First-principles data

| formula | symmetry | system | functional | remark | specific surface energy [J/m2] |
|---|---|---|---|---|---|
| (112̄0) rhombohedral GaAl₄P₃Sb₂ surface | R3m, #160 | 8.1 Å thick film | GGA-PBE | doubtful: it includes the strain energy of another functional's geometry | 0.53 |
| (112̄0) rhombohedral PbCdSSe surface | R3m, #160 | 8.0 Å thick film | GGA-PBEsol | - | 0.26 |
| (110) zinc-blende copper(I) bromide surface | - | 3.9 Å thick film | revPBE+U | doubtful: it includes the strain energy of another functional's geometry | -0.05 |
| ilmenite NaSbO3 | R-3 | (11-20) surface, 10.7 Å film | r2SCAN meta-GGA | - | 1.24 |
| (010) monoclinic bismuth antimonide surface | P2₁/m, #11 | 11.2 Å thick film | GGA-PBE | - | 0.36 |
| (110) beta-lithium antimonide surface | - | 6.9 Å thick film | MACE-MPA-0 (machine-learned potential) | - | 0.59 |
| (101) tetragonal Ba₃In₂O₆ surface | I4/mmm, #139 | 4.1 Å thick film | GGA-PBE | doubtful: it includes the strain energy of another functional's geometry | 0.68 |
| rutile-type CaBr2 | P42/mnm | (001) surface, 11.0 Å film | PBEsol+D3 | doubtful: it includes the strain energy of another functional's geometry | 0.44 |